formula, space group, method, result, expt.
PtIrMo, "Imm2, #44", r²SCAN, "electrons per atom (filled shells, Mo 4d) 5.1; band centre from the Fermi level (filled shells, Mo 4d) -3.08 eV; electrons per atom (filled shells, Ir 5d) 7.9; band centre from the Fermi level (filled shells, Ir 5d) -3.27 eV; electrons per atom (filled shells, Pt 5d) 8.8; band centre from the Fermi level (filled shells, Pt 5d) -4.07 eV", -
LaCoRhGa2, P21/m, r²SCAN, shear modulus 40.1 GPa; Young's modulus 106 GPa; Poisson ratio 0.32; density 8.11 g/cm³; hydrostatic bulk modulus 95.2 GPa; universal anisotropy index 0.29, -
In2Cu9Hf, "R-3m, #166", r²SCAN, "electrons per atom (filled shells, In 5p) 2.6; band centre from the Fermi level (filled shells, In 5p) -3.82 eV", -
Mn5Cr4V, "P4/mmm, #123", r²SCAN, resistivity times mean free path along worst axis 16.3 ×10⁻¹⁶ Ω m²; spin polarisation of current 72 %, -
C22H34CoN2O20Zn, P-1, r2SCAN+U+rVV10, "electrons per atom (filled shells, N 2p) 3.7; band centre from the valence band top (filled shells, N 2p) -7.35 eV; electrons per atom (filled shells, H 1s) 0.5; band centre from the valence band top (filled shells, H 1s) -6.43 eV; electrons per atom (filled shells, Zn 3d) 10; band centre from the valence band top (filled shells, Zn 3d) -3.81 eV", -
weissbergite (thallium antimony disulfide), -, HSE06, theoretical band gap 1.87 eV, "band gap = 1.54 eV (300 K, indirect, electroabsorption)"
RhPbTeO6, "P-31c, #163", r²SCAN, volume 14.1 Å³ per atom, -
P2S3, Pmn21, r2SCAN+rVV10, mean Bader basin volume (P) 18.9 Å³; mean Bader basin volume (S) 27.5 Å³, -
NiNa2Cl5, "P21/m, #11", r2SCAN+U+rVV10, volume 24.4 Å³ per atom, -
C8H11N3O6S, "P-1, #2", HSE06, theoretical band gap 4.21 eV, -
Ba5(BO3)3(CN), C2221, r²SCAN, electron density of states mass 14 m_e; effective density of conduction states at 300 K 1.4e+21 per cm³; distance to the next conduction band 0.00 eV; hole mass 3.5 m_e; hole density of states mass 3.5 m_e; effective density of valence states at 300 K 1.7e+20 per cm³, -
Pt2Ge, Pnma, r²SCAN, states at Fermi level with spin-orbit coupling 0.21 per eV per atom, -
Ta2TeS3, "Imm2, #44", r2SCAN+rVV10, states at the Fermi level 0.62 per eV per atom, -
YBa2O3Br, "P4/nmm, #129", HSE06, theoretical band gap 4.96 eV, -
BaEu2(PO4)2, R-3m, r²SCAN, magnetisation 0.94 T, -
Al5GaTi2, "Pbam, #55", r²SCAN, volume 15.4 Å³ per atom, -